At the LAK on r²SCAN geometries level, a Ga atom (bonded to 6 O; 3.51 Å from the defect) at an O vacancy holding one H (charge +1; as H on metal; the missing O was bonded to 2 In and 2 Zn; nearest metals Zn at 1.8 Å, Zn at 1.8 Å, In at 2.6 Å, In at 2.7 Å and Ga at 2.8 Å) in a-InGaZnO4 (cooling rate 270 K/ps) (remark: such values missed their lab check; a learned potential made the glass; the sign means little, as η is near 1) shows a gallium-71 quadrupolar coupling C_Q of 8.8 MHz.